First-principles data

r²SCAN run on Hf4Ni2SbAs in Pm finished: mean interband ε2 from 800 to 2500 nm = 33
r²SCAN run on Ta₁₀Ga₆C in P-31m finished: mean interband ε2 from 800 to 2500 nm = 32
r²SCAN run on TaFeRu₂ in P4/mmm finished: mean interband ε2 from 800 to 2500 nm = 26
r²SCAN run on TiRhPdIn in I-4m2 finished: mean interband ε2 from 800 to 2500 nm = 32
r²SCAN run on LaSc₂Cu₂Ga₂ in R-3m finished: mean interband ε2 from 800 to 2500 nm = 29
r²SCAN run on ordered Sc₃Ga₀.₅Al₀.₅ in P4/mmm finished: mean interband ε2 from 800 to 2500 nm = 35
r2SCAN+rVV10 run on Ga₂TaNb₂S₆ in R32 finished: mean interband ε2 from 800 to 2500 nm = 2.3
r²SCAN run on Sc₆PdAs₂Se₃ in C2/m finished: mean interband ε2 from 800 to 2500 nm = 22
r²SCAN run on Mg2Sb in P4/nmm finished: mean interband ε2 from 800 to 2500 nm = 14
r²SCAN run on Zr₃Pt₂AuZn₃ in P-62m finished: mean interband ε2 from 800 to 2500 nm = 33
r²SCAN run on Rh₂Pt in Pnma finished: mean interband ε2 from 800 to 2500 nm = 59
r²SCAN run on Ta₁₄AuS₂ in R-3 finished: mean interband ε2 from 800 to 2500 nm = 48
r²SCAN run on SrLaGa₄ in Immm finished: mean interband ε2 from 800 to 2500 nm = 30
r²SCAN run on MoNi in Cmcm finished: mean interband ε2 from 800 to 2500 nm = 52
r2SCAN+rVV10 run on La₂GeBi in Cmcm finished: mean interband ε2 from 800 to 2500 nm = 15
r²SCAN run on ScMg2Zr in P4/mmm finished: mean interband ε2 from 800 to 2500 nm = 28